Crystal & Space group & System & Theory & Remark & Result \\
\hline
hexagonal Co₃Si & P6₃/mmc & As_{Co} defect, 1 in 18 & PET-OMat-S (machine-learned potential) & - & substitution energy 0.56 eV \\
orthorhombic BaMgAuGe₂ & F222 & - & PET-MAD-S 1.6 (machine-learned potential) & - & cell volume per atom 23.1 Å^3/atom \\
orthorhombic Li₄CuNBr₂ & Immm & (100) face, 9.1 Å film & HSE & doubtful: it includes the strain energy of another functional's geometry & surface energy per unit area 0.74 J m-2 \\
delafossite AgAlO₂ & R-3m & Ta_{Ag} defect, 1 in 7 & r2SCAN+rVV10 & - & net spin magnetization integrated over the cell 2 Bohr magnetons \\